Computed values

| compound | symmetry | functional | highest phonon frequency [cm-1] | highest longitudinal phonon frequency at gamma [cm-1] | mean phonon frequency [cm-1] | Debye temperature of the mean phonon frequency [K] | widest phonon gap [cm-1] | zero point energy [meV/atom] |
|---|---|---|---|---|---|---|---|---|
| monoclinic Mg2ZnO3 | Cc, No. 9 | r2SCAN | 680 | 680 | 378 | 725 | 0 | 70.3 |